Simulation summary

1. non-crystalline In-Ga oxide of metal composition In:Ga = 3:1, In atom (bonded to 7 O; to 6 O without the defect; 3.54 Å from the defect) at interstitial H (charge -1; as a hydroxyl; nearest metals In at 2.6 Å, In at 2.6 Å, In at 2.6 Å, In at 2.8 Å and In at 3.1 Å): r2SCAN (remark: such values missed their lab check, which had only other elements; a learned potential made the glass; it may ionize in a larger cell; metals trap two of the electrons, and in HSE06 such forms are almost never as stable as charge +1; includes a lasting rearrangement of the glass) nuclear quadrupole interaction constant C_Q(¹¹⁵In) 156 MHz, asymmetry ηQ of the quadrupole coupling tensor 0.64
2. reduced-density amorphous InGaZnO4 (ρ = 4.75 g cm⁻³), In atom (bonded to 4 O and 1 H; to 5 O without the defect; 2.07 Å from the defect) at an O vacancy holding two H (charge +2; as one H on metal and a hydroxyl; the missing O was bonded to 1 In, 1 Ga and 1 Zn; nearest metals Ga at 1.8 Å, In at 2.1 Å, Zn at 2.6 Å, Ga at 3.1 Å and Zn at 3.8 Å): HSE06 on r²SCAN geometries (remark: such values missed their lab check, which had only other elements; a learned potential made the glass) nuclear quadrupole interaction constant C_Q(¹¹⁵In) 191 MHz
3. amorphous In-Ga-Zn oxide (In:Ga:Zn = 4:1:1), In atom (bonded to 6 O at 2.13 to 2.24 Å), defect-free, quenched sample 3: HSE06 on r²SCAN geometries (remark: such values missed their lab check, which had only other elements; a learned potential made the glass; the sign means little, as η is near 1) nuclear quadrupole interaction constant C_Q(¹¹⁵In) -69 MHz
4. amorphous InGaZnO_x (In/Ga/Zn molar ratio 10/1/1), In atom (bonded to 5 O; 2.63 Å from the defect) at interstitial H (charge -1; as a hydroxyl; nearest metals In at 2.6 Å, In at 2.6 Å, In at 2.6 Å, In at 2.7 Å and In at 3.4 Å): LAK on r²SCAN geometries (remark: such values missed their lab check, which had only other elements; a learned potential made the glass; it may ionize in a larger cell; metals trap two of the electrons, and in HSE06 such forms are almost never as stable as charge +1) nuclear quadrupole interaction constant C_Q(¹¹⁵In) 148 MHz
5. non-crystalline In-Zn oxide of metal composition In:Zn = 5:1, In atom (bonded to 6 O; 3.90 Å from the defect) at an O vacancy (charge +2; the missing O was bonded to 4 In and 1 Zn; nearest metals Zn at 2.2 Å, In at 2.5 Å, In at 2.6 Å, In at 2.7 Å and In at 2.8 Å): HSE06 on r²SCAN geometries (remark: such values missed their lab check, which had only other elements; a learned potential made the glass) nuclear quadrupole interaction constant C_Q(¹¹⁵In) 206 MHz
6. amorphous InGaZnO_x (In/Ga/Zn molar ratio 4/2/3), In atom (bonded to 5 O at 2.06 to 2.30 Å), quenched, defect-free, sample ID 6: HSE06 on r²SCAN geometries (remark: such values missed their lab check, which had only other elements; a learned potential made the glass) nuclear quadrupole interaction constant C_Q(¹¹⁵In) 437 MHz
7. In2O3 in the amorphous phase, In atom (bonded to 5 O; to 6 O without the defect; 3.03 Å from the defect) at interstitial H (charge -1; as H on metal; nearest metals In at 1.9 Å, In at 2.0 Å, In at 2.9 Å, In at 3.0 Å and In at 3.2 Å): r2SCAN (remark: such values missed their lab check, which had only other elements; a learned potential made the glass; usually not the lowest form at this charge; the sign means little, as η is near 1) nuclear quadrupole interaction constant C_Q(¹¹⁵In) -102 MHz, asymmetry ηQ of the quadrupole coupling tensor 0.93
8. amorphous InGaZnO_x (In/Ga/Zn molar ratio 2/2/1), In atom (bonded to 5 O; 2.84 Å from the defect) at interstitial H (charge -1; as H on metal; nearest metals Zn at 1.6 Å, In at 2.1 Å, Ga at 2.7 Å, In at 2.8 Å and In at 3.3 Å): HSE06 on r²SCAN geometries (remark: such values missed their lab check, which had only other elements; a learned potential made the glass; usually not the lowest form at this charge; includes a lasting rearrangement of the glass) nuclear quadrupole interaction constant C_Q(¹¹⁵In) -238 MHz
9. amorphous InGaZnO_x (In/Ga/Zn molar ratio 2/1/2), In atom (neighbours O at 2.03, 2.04, 2.07 and 2.08 Å; nearest metal Ga at 3.01 Å; 2.4 Å from the defect) at an O vacancy (charge +2; the missing O was bonded to 2 In and 1 Zn; nearest metals In at 2.3 Å, In at 2.4 Å, Zn at 2.8 Å, In at 2.8 Å and In at 3.1 Å): LAK on r²SCAN geometries (remark: such values missed their lab check, which had only other elements; a learned potential made the glass) nuclear quadrupole interaction constant C_Q(¹¹⁵In) -227 MHz, asymmetry ηQ of the quadrupole coupling tensor 0.50
10. amorphous In-Ga-Zn oxide (In:Ga:Zn = 1:1:2), In atom (bonded to 6 O at 2.15 to 2.54 Å), defect-free, quenched sample 6: r²SCAN with semicore states (remark: such values missed their lab check, which had only other elements; a learned potential made the glass) nuclear quadrupole interaction constant C_Q(¹¹⁵In) 225 MHz
11. amorphous InGaZnO_x (In/Ga/Zn molar ratio 5/1/6), In atom (bonded to 5 O at 2.05 to 2.25 Å), quenched, defect-free, sample ID 2: HSE06 on r²SCAN geometries (remark: such values missed their lab check, which had only other elements; a learned potential made the glass) nuclear quadrupole interaction constant C_Q(¹¹⁵In) 159 MHz
12. amorphous In-Zn oxide (In:Zn = 1:1), In atom (bonded to 6 O; 2.72 Å from the defect) at an O vacancy (charge +2; the missing O was bonded to 4 In; nearest metals In at 2.1 Å, In at 2.3 Å, In at 2.6 Å, In at 2.7 Å and Zn at 3.0 Å): r2SCAN (remark: such values missed their lab check, which had only other elements; a learned potential made the glass; includes a lasting rearrangement of the glass) nuclear quadrupole interaction constant C_Q(¹¹⁵In) 199 MHz, asymmetry ηQ of the quadrupole coupling tensor 0.89